Computed values

## Sc3Br2ClI6 (space group Cm)
HSE06+D3(BJ) results
electron band mass: 2.81 m_0

## ZrAl2 (space group P6/mmm), -1.5% uniaxial strain along [1-100]
r²SCAN results
unit-cell parameter a: 4.362 angstrom
unit-cell edge length c: 3.212 angstrom
crystallographic density D_x: 4.512 g/cm³
mean nearest-neighbour (NN) spacing: 2.669 angstrom
distance from zirconium to the closest atom in its first coordination shell: 2.972 angstrom
longest Zr bond length in the first coordination shell: 3.212 angstrom
measured: unstrained ZrAl2 (P63/mmc): density = 4.561 g/cm³ (X-ray density)

## MgAlNS (space group P4/mmm)
PET-OMat-S+D3(BJ) (machine-learned potential) results
C44: 100.3 GPa
ν (Hill average): 0.189
polycrystalline longitudinal sound velocity: 8.994 km/s
speed of sound (shear waves, polycrystal): 5.572 km/s
Debye temperature derived from elastic moduli: 787.0 K

## Zr2HfNbSe8 (space group C2/m), +2% biaxial strain in the (100) plane
r2SCAN+rVV10 results
longest Nb bond length in the first coordination shell: 2.636 angstrom
lattice strain Δd/d_0 of the (100) planes: -1.009 %

## chernovite (YAsO4)
r²SCAN results
ω_max(Γ) of the simulation cell: 895.1 cm⁻¹

## CoB (space group P63/mmc), on the lattice of IrB
mBEEF results
net magnetization: 0.39 μB per atom

## Mg2HgSSe2 (space group P3m1)
HSE06 results
electron band mass: 0.15 m_0

## L12 ZrIr3
HSE06 results
lowest optical phonon frequency at Γ (imaginary shown as negative): 146.9 cm⁻¹

## BaMg2P2O8 (space group P-3)
r²SCAN results
remark: without LO-TO splitting
highest Γ-point phonon frequency: 1187 cm⁻¹

## BaCaS2 (space group R-3m), -0.8% biaxial strain in the (0001) plane
PET-MAD-S 1.6 (machine-learned potential) results
V/N: 27.6 Å³ per atom

## ordered Mg0.6Zn0.4O (space group I4/mmm)
PBEsol results
lowest optical phonon frequency at Γ (imaginary shown as negative): 115.1 cm⁻¹
average κ_L at 300 K: 13.02 W/mK
in-plane (⊥ c) lattice thermal conductivity at 300 K: 14.27 W/mK
average lattice thermal conductivity of the isotopically pure crystal at 300 K: 13.29 W/mK

## Hf2TaMo3 (space group P4mm)
r²SCAN results
ρλ along the c-axis: 20.31 10⁻¹⁶ Ω m²